Simulation summary

With r2SCAN, we obtain for AlTi7N8 (Fm-3m) a density of 5.26 g/cm³, an energy above competing phases of 72 meV/atom, a cohesive energy of 6.50 eV/atom and a states at Fermi level of 0.42 per eV per atom. With r2SCAN+rVV10, we obtain for Ga5AsN6 (Cmc21) a density of 5.78 g/cm³, an energy above competing phases of 88 meV/atom and a cohesive energy of 4.43 eV/atom. Calculations on antimony tetroxide (SbO2) (Pbcn) with r2SCAN+rVV10 yield a density of 6.41 g/cm³, an energy above competing phases of 273 meV/atom, a cohesive energy of 4.13 eV/atom and a states at Fermi level of 0.18 per eV per atom. Measurements on SbO2 (phase not stated) find a density of 6.641 g/cm³ (powder, specific gravity, heated at 740-830 C for 21 h) and a cohesive energy of 4.1853 eV per atom (0 K). Calculations on Be5Se4S (I-4m2) with r2SCAN+rVV10 yield a density of 3.96 g/cm³, an energy above competing phases of 9 meV/atom and a cohesive energy of 4.32 eV/atom.